1. PdAuSb in F4̄3m, cubic: rSCAN volume 21.5 Å³/atom